Simulation summary

1. Ta at the coincidence interface of W(001) with TiN(001), one solute atom per 0.80 nm², matched at 8:9 surface cells, rotated by 45°, TiN strained by -0.2% and -0.2%: GGA-PBEsol (remark: not checked against measurements; an idealized interface, with no sites tried inside the TiN) segregation energy from a substitutional site in bulk W (negative if bound) (most stable site) -0.14 eV
2. P at the Σ3 (112)[1-10] symmetric tilt grain boundary of bcc W, solute on the most highly compressed W site, 0.74 nm² of boundary per solute atom: r²SCAN (remark: this method missed its lab check) segregation energy from a substitutional site in bulk W (negative if bound) -0.04 eV